First-principles data

Task: estimate the PBEsol with spin–orbit coupling result for Ba2PdPtIn4 (Amm2).
Answer: Drude plasma frequency in the a direction 3.7 eV, plasma frequency along the b axis 3.6 eV and plasma energy along the c axis 3.8 eV

Q: What does r²SCAN with spin–orbit coupling give for Cd2Sn2SbP3 (C2) (remark: The undoped crystal's own electrons and holes change the coefficient by 10 μV/K or more up to 10¹⁸ per cm³ at 600 K and up to 10¹⁹ at 900 K, and the second set's often at heavier doping and lower temperature too. Those values, of which some even have their sign reversed, hang on the gap, and on giving electrons and holes the same relaxation time. r2SCAN usually makes a gap too narrow. HSE06 gives these bands a gap of 0.79 eV)?
A: The σ3/τ (undoped, 300 K) is 0.00015 ×10¹⁸ per Ω m s, the σ3/τ (undoped, 600 K) is 0.033 ×10¹⁸ per Ω m s and the σ3/τ (undoped, 900 K) is 0.26 ×10¹⁸ per Ω m s.

Q: What does hybrid DFT (HSE06) give for full-Heusler Ru2CrGe?
A: The ion-clamped dielectric constant is 27.4, the refraction index is 5.23, the double refraction is 0.000, the electronic zero-frequency reflectivity R(0) is 0.461 and the αel is 11.4 Å³ per formula unit.

Task: estimate the r²SCAN with spin–orbit coupling result for electrons in GeF2 (P212121).
Answer: S (600 K, doping 1e+18 cm⁻³) -661 μV/K, S (600 K, doping 1e+19 cm⁻³) -463 μV/K, S (600 K, doping 1e+20 cm⁻³) -272 μV/K and S (600 K, doping 1e+21 cm⁻³) -126 μV/K